At the SevenNet-l3i5 (machine-learned potential) level, the (110) surface plane of In4ZrSc5 (P4/mmm) (9.3 Å film) shows a specific surface energy of 0.77 J m⁻². According to HSE06 hybrid DFT, the (010) surface plane of GaIn3PAs3 (Cm) (10.5 Å film) has an IP of 5.36 eV. At the BEEF-vdW level, a Ga_Si center (8-fold site) in Pd6BaSi4 (P-6m2) (1 in 12) shows a substitution energy E_sub of -0.21 eV. At the HSEsol level, In2Au (Fm-3m) (remark: doubtful) shows a density of electronic states g(E) within roughly 0.4 eV on either side of the Fermi level of 0.249 states/eV per atom. At the r2SCAN meta-GGA level, a neutral Au-on-Y antisite in Y2Au3AgGa4 (P-4m2) (30-atom cell) shows a mean outward NN displacement Δr around the defect of 0.017 Å and a maximum displacement of a host atom from its unrelaxed position of 0.187 Å. According to r2SCAN meta-GGA, Rb2MgMnF6 (P4/mmm) (remark: not the ground state) has a bulk modulus B of 75 GPa. According to HSE06 hybrid DFT, TlF (Pmmn) has a lattice parameter a of 4.281 Å, a b-axis length of 4.302 Å, a lattice constant c of 5.711 Å, a D_calc of 7.052 g cm⁻³, an avg. NN distance r_NN of 2.550 Å and a shortest nearest-neighbor distance of 2.550 Å. Measurements on TlF (Pbcm) find a density of 8.36 g/cm³ (293 K). According to PET-OMat-S (machine-learned potential), a V_Ga^0 center (4-fold site) in Ga3ZnIr4Ca2 (P-4m2) (30-atom cell, from the pure elements) has a formation energy E_f of 2.56 eV. At the r2SCAN+rVV10 level, the (100) surface plane of CoNb2Si2 (C2/m) (8.4 Å film) shows a density of electronic states g(E) within roughly 0.2 eV on either side of the Fermi level of 0.582 states/eV per atom. According to GGA-PBEsol, Ag4Au10ZrHf (Cmmm) has a density of electronic states g(E) within roughly 0.4 eV on either side of the Fermi level of 0.365 states/eV per atom and a ΔE_mix vs. I4/mmm ZrAu5Ag2 and I4/mmm HfAu5Ag2 of 0.130 meV/atom. According to r2SCAN0, a V_Rb^0 center (6-fold site) in IrRb4O4 (C2/m) (36-atom cell) has a calculated largest gap near E_F of 1.915 eV, a cell spin magnetic moment of 11 Bohr magnetons and a highest spin moment of any atom of 1.478 Bohr magnetons. At the MVS level, the (11-20) surface plane of HgCaBr2 (R-3m) (8.3 Å film) shows an electron affinity of 2.34 eV. According to r2SCAN meta-GGA, Zn3Hg4CdTe8 (Cmm2) has a calculated largest gap near E_F of 0.420 eV and a calculated E_gap (HOMO-LUMO) of 0.420 eV. According to HSE06 hybrid DFT, the (100) surface of RhAgTe4 (P2/m) (15.4 Å film) (remark: doubtful) has a vacuum work function of 5.29 eV. According to r2SCAN meta-GGA, a V_O^0 center in IrScBaO6 (P312) (27-atom cell) has a density of electronic states g(E) within roughly 0.4 eV on either side of the Fermi level of 0.231 states/eV per atom, a spin polarization near the Fermi level of 29.98 %, a cell spin magnetic moment of 7.979 Bohr magnetons and a highest spin moment of any atom of 1.350 Bohr magnetons. According to PET-OMAD-S (machine-learned potential), the (100) surface plane of TcCs2Br4I2 (I4/mmm) (11.7 Å film) has a specific surface energy of 0.11 J m⁻².